Relaxed structures from a DFT study of the gas-phase silylation Cu(dmap)2 + SiH2Cl2 → Cu(SiHCl2)(dmap) + Hdmap; Hdmap: 1-dimethylamino-2-propanol, dmap: 1-dimethylamino-2-propoxide

They can include metastable forms and fragments. Learned potentials proposed many of the starting structures.

A free molecule (5 C, 2 Cl, 1 Cu, 13 H, 1 N, 1 O and 1 Si atoms, doublet), relaxed in ωB97X-D3(BJ):
24
pbc="F F F"
Cu 1.088 -1.14 0.356
C -2.351 -0.517 2.299
H -3.226 0.129 2.119
H -2.706 -1.492 2.663
H -1.729 -0.064 3.088
C -1.527 -0.713 1.03
H -2.193 -1.164 0.262
O -0.428 -1.547 1.266
C -1.006 0.625 0.499
H -1.802 1.262 0.067
H -0.536 1.174 1.33
N 0.056 0.383 -0.513
C 0.83 1.606 -0.772
H 1.312 1.943 0.155
H 1.608 1.399 -1.517
H 0.167 2.405 -1.152
C -0.495 -0.152 -1.771
H 0.33 -0.354 -2.467
H -1.188 0.578 -2.227
H -1.036 -1.086 -1.576
Cl 4.213 0.648 0.247
Si 3.227 -1.034 -0.493
H 4.219 -2.127 -0.326
Cl 3.173 -0.763 -2.568

The reactants' complex (10 C, 2 Cl, 1 Cu, 26 H, 2 N, 2 O and 1 Si atoms, doublet), relaxed in ωB97X-D3(BJ):
44
pbc="F F F"
Cu 0.037 0.09 0.284
C 0.323 0.326 -3.893
H 1.168 -0.097 -4.458
H 0.21 1.379 -4.182
H -0.59 -0.213 -4.185
C 0.567 0.155 -2.397
H 0.814 -0.911 -2.229
O -0.576 0.419 -1.586
C 1.721 0.998 -1.86
H 1.455 2.058 -1.963
H 2.658 0.824 -2.418
N 1.899 0.696 -0.424
C 2.817 -0.436 -0.219
H 2.8 -0.709 0.843
H 2.483 -1.301 -0.81
H 3.843 -0.168 -0.533
C 2.357 1.86 0.349
H 1.645 2.686 0.22
H 2.383 1.581 1.41
H 3.36 2.185 0.017
C 0.005 -0.484 4.254
H -0.351 0.559 4.287
H 1.043 -0.502 4.616
H -0.613 -1.093 4.936
C -0.05 -1.008 2.821
H 0.309 -2.063 2.839
O 0.752 -0.237 1.977
C -1.492 -1.006 2.301
H -1.945 -0.025 2.512
H -2.113 -1.788 2.78
N -1.499 -1.167 0.832
C -1.059 -2.508 0.418
H -0.048 -2.706 0.796
H -1.745 -3.287 0.8
H -1.046 -2.555 -0.68
C -2.826 -0.883 0.273
H -3.571 -1.605 0.653
H -3.133 0.133 0.552
H -2.78 -0.945 -0.822
Cl -1.317 2.327 0.329
Si -1.633 1.986 -1.751
H -2.749 1.096 -2.119
H -0.611 2.586 -2.624
Cl -2.901 3.754 -1.945

An intermediate (10 C, 2 Cl, 1 Cu, 26 H, 2 N, 2 O and 1 Si atoms, doublet), relaxed in ωB97X-D3(BJ):
44
pbc="F F F"
Cu -0.018 -0.072 -0.226
C -0.535 0.23 -4.18
H 0.152 0.348 -5.035
H -0.951 1.215 -3.917
H -1.366 -0.421 -4.489
C 0.17 -0.376 -2.968
H 0.578 -1.365 -3.278
O -0.718 -0.532 -1.901
C 1.344 0.51 -2.535
H 1.004 1.555 -2.485
H 2.197 0.452 -3.238
N 1.779 0.142 -1.169
C 2.404 -1.19 -1.127
H 2.669 -1.425 -0.087
H 1.698 -1.946 -1.495
H 3.318 -1.216 -1.749
C 2.701 1.145 -0.621
H 2.218 2.13 -0.634
H 2.952 0.888 0.417
H 3.629 1.186 -1.22
C 0.199 -0.447 4.01
H 0.009 0.624 4.177
H 1.249 -0.663 4.256
H -0.444 -1.025 4.693
C -0.095 -0.829 2.567
H 0.08 -1.908 2.431
O 0.817 -0.185 1.656
C -1.523 -0.477 2.161
H -1.694 0.591 2.363
H -2.253 -1.056 2.757
N -1.729 -0.704 0.719
C -1.871 -2.134 0.395
H -0.992 -2.694 0.74
H -2.774 -2.554 0.876
H -1.939 -2.234 -0.696
C -2.903 0.033 0.221
H -3.828 -0.363 0.679
H -2.798 1.096 0.468
H -2.943 -0.078 -0.87
Cl -1.38 3.212 3.015
Si 0.39 2.867 1.864
H 0.912 0.802 1.929
H 0.8 4.298 1.648
Cl -0.515 2.57 -0.124
